formula & space group & functional & result \\
\hline
CuIn2PS2 & #119 & r2SCAN+rVV10, quasi-harmonic to first order & mean linear thermal expansion from 300 to 1000 K by r2SCAN 7.7 10⁻⁶/K; thermal pressure coefficient at 300 K by r2SCAN 1.50 MPa/K; mean Grüneisen parameter at 300 K by r2SCAN 0.89; mean linear thermal expansion at 300 K by r2SCAN 6.9 10⁻⁶/K; thermal expansion along a at 300 K by r2SCAN 7.9 10⁻⁶/K; thermal expansion along b at 300 K by r2SCAN 7.9 10⁻⁶/K \\
BaZnSbF & #129 & r2SCAN+rVV10, quasi-harmonic to first order & mean linear thermal expansion from 300 to 1000 K by r2SCAN 16.3 10⁻⁶/K; thermal pressure coefficient at 300 K by r2SCAN 2.22 MPa/K; mean Grüneisen parameter at 300 K by r2SCAN 1.33; mean linear thermal expansion at 300 K by r2SCAN 15.8 10⁻⁶/K \\
Hf2AlN MAX phase & P63/mmc & r2SCAN+rVV10, quasi-harmonic to first order & mean linear thermal expansion from 300 to 1000 K by r2SCAN 7.6 10⁻⁶/K; thermal pressure coefficient at 300 K by r2SCAN 3.37 MPa/K; mean Grüneisen parameter at 300 K by r2SCAN 1.47; mean linear thermal expansion at 300 K by r2SCAN 6.8 10⁻⁶/K; thermal expansion along a at 300 K by r2SCAN 6.6 10⁻⁶/K; thermal expansion along b at 300 K by r2SCAN 6.6 10⁻⁶/K \\